| Formula | Case | Method | Widest Cl–Ta–N angle [°] |
|---|---|---|---|
| gaseous TaCl5(NH3) | name: amminepentachlorotantalum | ωB97X-D3(BJ) | 179 |
| gaseous TaCl4(NEtMe)⁻ | doublet, anion of: tetrachloro(ethylmethylamido)tantalum | ωB97X-D3(BJ) | 109 |
| gaseous TaCl4(NC4H8)⁺ | doublet, cation of: tetrachloro(pyrrolidino)tantalum | ωB97X-D3(BJ) | 175 |